Calculated properties

[HSE06 on r2SCAN geometries] InGaZnO4 (amorphous), Zn atom (bonded to 4 O; 2.49 Å from the defect) at interstitial H (charge -1; as a hydroxyl; nearest metals Zn at 2.3 Å, In at 2.4 Å, Zn at 2.4 Å, Zn at 2.5 Å and Zn at 2.8 Å) (remark: such values missed their lab check; a learned potential made the glass; it may ionize in a larger cell; metals trap two of the electrons, and in HSE06 such forms are almost never as stable as charge +1; includes a lasting rearrangement of the glass): ⁶⁷Zn quadrupole coupling constant (C_Q) = -21.9 MHz
[PBEsol] antipolar orthorhombic (Pbca) ZrO2 with Y on 12.5% of the cation sites and compensating vacancies on 3.12% of the O sites, with the dopants clustered on neighbouring sites, stress-free, Zr28Y4O62 cell: shortest cell edge in the pseudocubic setting = 5.075 Å, intermediate pseudocubic lattice constant = 5.138 Å, maximum pseudocubic lattice parameter = 5.240 Å
[transition-state theory on rev-vdW-DF2//r2SCAN+rVV10] amorphous Al2O3 with 7.2 OH per nm², reaction [C8H17S]* + Mo(CO)6 → [C8H17S]Mo(CO)5* + CO at a full inhibitor layer of 1-octanethiol (bound by OctSH + OH* → C8H17S* + H2O; 4.5 per nm²), less one molecule per cell,, 1.11 nm² cell, gas at 10 Pa (remark: not checked against measurements; an unconfirmed saddle; one patch of a glass that a learned potential made; the slab has a lower form; with estimated vibrations): Arrhenius activation energy at 250 °C, relative to the adsorbed state = 2.67 eV, log10 of the first-order rate constant for reaction of the adsorbed species, in s⁻¹, at 250 °C = -13.5, log kb (base 10, backward reaction, s⁻¹) at 250 °C = 0.7, log10 of the probability of reaction per gas-surface collision at 250 °C = -27.2
[optB88-vdW//rev-vdW-DF2] H2* dissociation to 2 H* on CH2CHCH2/Mo(110) at a coverage of 2.7 CH2CHCH2/nm², 1.12 nm² cell (remark: the same calculation in rev-vdW-DF2 missed its lab check on clean surfaces' barriers): Ea from the adsorbed reactant = 0.02 eV, transition-state energy relative to the separately adsorbed products = 1.01 eV, apparent activation barrier, referenced to the gas-phase reactant = -0.33 eV, change in transition-state energy from the clean surface, with both energies relative to the gas = -0.06 eV